Simulation summary

formula	system	theory	remark	result
dissociation of adsorbed MoOCl₄ into adsorbed MoCl₄ and O on H-precovered Mo(110) (10.7 H atoms per nm²)	slab cell with a surface area of 1.12 nm²	harmonic transition-state theory on RPBE//rev-vdW-DF2	an adsorbed state may be short-lived; it may split as it lands; the layer rearranges into a higher form than its reference, and a lower one may exist; no saddle, as the path falls straight to the products; may be too fast, as any rise to the separated fragments isn't counted	log10 kf(200 °C) in s⁻¹ 10.3; log10 kf(300 °C) in s⁻¹ 10.7; log10 kf(400 °C) in s⁻¹ 10.9
the reaction CH2C(CH2)OH* → CH2C(CH)OH* + H* on Ir(111)	-	harmonic transition-state theory on rev-vdW-DF2	this method missed its lab check on barriers	log10 kf(200 °C) in s⁻¹ 8.0; log10 kf(300 °C) in s⁻¹ 8.8; log10 kf(400 °C) in s⁻¹ 9.4; log10(k_rev/s⁻¹) at 300 °C, per site at unit coverages 7.1
the reaction cyclo[CH2CH2CHCHCH]* → CpH* + H* on Rh(111)	-	harmonic transition-state theory on rev-vdW-DF2	this method missed its lab check on barriers; the saddle is mainly another motion than the bond's breaking	log10 kf(200 °C) in s⁻¹ 9.2; log10 kf(300 °C) in s⁻¹ 9.8; log10 kf(400 °C) in s⁻¹ 10.2; log10(k_rev/s⁻¹) at 300 °C, per site at unit coverages 5.7
the reaction AlCl2* → AlCl* + Cl* on Al-terminated Al3Ta(110)	-	harmonic transition-state theory on r2SCAN+rVV10//rev-vdW-DF2	the same calculation in rev-vdW-DF2 missed its lab check on barriers	log10 kf(200 °C) in s⁻¹ 6.5; log10 kf(300 °C) in s⁻¹ 7.7; log10 kf(400 °C) in s⁻¹ 8.4; log10(k_rev/s⁻¹) at 300 °C, per site at unit coverages 13.0
the reaction CH3C(C)CHC(C)CH3* + O* → CH3C(C)CHC(C)CH2* + OH* on Ru(0001)	-	harmonic transition-state theory on rev-vdW-DF2	this method missed its lab check on barriers; the barrier may be too low, as DFT didn't follow the whole path	log10 of the forward rate constant in s⁻¹ at 200 °C, per site at unit coverages -3.7; log10 of the forward rate constant in s⁻¹ at 300 °C, per site at unit coverages -0.8; log10 of the forward rate constant in s⁻¹ at 400 °C, per site at unit coverages 1.3; log10(k_rev/s⁻¹) at 300 °C, per site at unit coverages 6.0
the reaction SiHF* → SiF* + H* on Si-terminated NbSi2(10-12)	-	harmonic transition-state theory on rev-vdW-DF2	this method missed its lab check on barriers; the surface itself rearranges	log10 kf(200 °C) in s⁻¹ 12.4; log10 kf(300 °C) in s⁻¹ 12.6; log10 kf(400 °C) in s⁻¹ 12.7
CuI* + Si* -> Cu* + SiI* on copper(111)	-	harmonic transition-state theory on optB88-vdW//rev-vdW-DF2	the same calculation in rev-vdW-DF2 missed its lab check on barriers; only an estimate, as no saddle converged	log10 of the forward rate constant in s⁻¹ at 200 °C, per site at unit coverages 9.5; log10 of the forward rate constant in s⁻¹ at 300 °C, per site at unit coverages 10.1; log10 of the forward rate constant in s⁻¹ at 400 °C, per site at unit coverages 10.6; log10(k_rev/s⁻¹) at 300 °C, per site at unit coverages 13.1
SiCl₃OCH(CH₃)₂* → CH₃CH(CH₃)O* + SiCl₃* on the Si-terminated C49-TiSi₂(021) surface (a < c < b)	-	harmonic transition-state theory on r2SCAN+rVV10//rev-vdW-DF2	the same calculation in rev-vdW-DF2 missed its lab check on barriers; a lower path, on which other bonds change too, may exist	log10 kf(200 °C) in s⁻¹ -4.4; log10 kf(300 °C) in s⁻¹ -1.7; log10 kf(400 °C) in s⁻¹ 0.3; log10(k_rev/s⁻¹) at 300 °C, per site at unit coverages -10.6; log10 of the reactive sticking probability at 300 °C -14.3
the reaction SiH2Cl* → SiH2* + Cl* on Si-terminated IrSi(011) (axes b < a < c)	-	harmonic transition-state theory on RPBE//rev-vdW-DF2	-	log10 kf(200 °C) in s⁻¹ 11.0; log10 kf(300 °C) in s⁻¹ 11.4; log10 kf(400 °C) in s⁻¹ 11.6; log10(k_rev/s⁻¹) at 300 °C, per site at unit coverages 8.2
reaction Mo(N(CH3)2)3* → Mo(N(CH3)2)2* + N(CH3)2* on Si-terminated tetragonal MoSi2(112)	-	harmonic transition-state theory on rev-vdW-DF2	this method missed its lab check on barriers; the surface itself rearranges; the barrier may be too low, as DFT didn't follow the whole path	log10 kf(200 °C) in s⁻¹ 6.6; log10 kf(300 °C) in s⁻¹ 7.8; log10 kf(400 °C) in s⁻¹ 8.6; log10(k_rev/s⁻¹) at 300 °C, per site at unit coverages -3.1
RuHCl₃(a) + H(a) → RuCl₃(a) + H₂(a) on RuAl(100) (Al-terminated)	-	harmonic transition-state theory on RPBE//rev-vdW-DF2	a stray imaginary mode, so a lower structure may lie near; a lower minimum lies just before the saddle; no saddle was found on the path	log10 of the forward rate constant in s⁻¹ at 200 °C, per site at unit coverages 6.4; log10 of the forward rate constant in s⁻¹ at 300 °C, per site at unit coverages 8.4; log10 of the forward rate constant in s⁻¹ at 400 °C, per site at unit coverages 9.9
Ti(NH)I₂(a) → TiI₂(a) + NH(a), TiN(100), N/Ti termination	-	harmonic transition-state theory on rev-vdW-DF2	this method missed its lab check on barriers; the saddle has no imaginary mode on a rigid slab	log10 kf(200 °C) in s⁻¹ -14.9; log10 kf(300 °C) in s⁻¹ -10.1; log10 kf(400 °C) in s⁻¹ -6.7; log10(k_rev/s⁻¹) at 300 °C, per site at unit coverages 7.9
reaction NO* → N* + O* on Ni/Si-terminated NiSi(010) (axes b < a < c)	-	harmonic transition-state theory on RPBE//rev-vdW-DF2	-	log10 kf(200 °C) in s⁻¹ 11.4; log10 kf(300 °C) in s⁻¹ 11.7; log10 kf(400 °C) in s⁻¹ 12.0; log10(k_rev/s⁻¹) at 300 °C, per site at unit coverages -14.1
the reaction SiHN(C(CH3)(NCH(CH3)2))(CH(CH3)2)* → SiN(C(CH3)(NCH(CH3)2))(CH(CH3)2)* + H* on Ni-terminated δ-Ni2Si(100) (axes b < a < c)	-	harmonic transition-state theory on optB88-vdW//rev-vdW-DF2	the same calculation in rev-vdW-DF2 missed its lab check on barriers; the surface itself rearranges	log10 kf(200 °C) in s⁻¹ 13.0; log10 kf(300 °C) in s⁻¹ 13.1; log10 kf(400 °C) in s⁻¹ 13.1; log10(k_rev/s⁻¹) at 300 °C, per site at unit coverages 10.6
the reaction Rh(cyclo[CCHCHCHCH])(C2H4)2* → Rh(C2H4)2* + cyclo[CCHCHCHCH]* on Si-terminated MnP-type RhSi(011) (axes b < a < c)	-	harmonic transition-state theory on optB88-vdW//rev-vdW-DF2	the same calculation in rev-vdW-DF2 missed its lab check on barriers; the saddle has no imaginary mode on a rigid slab; the barrier may be too low, as DFT didn't follow the whole path	log10 kf(200 °C) in s⁻¹ 3.7; log10 kf(300 °C) in s⁻¹ 5.2; log10 kf(400 °C) in s⁻¹ 6.2; log10(k_rev/s⁻¹) at 300 °C, per site at unit coverages 1.4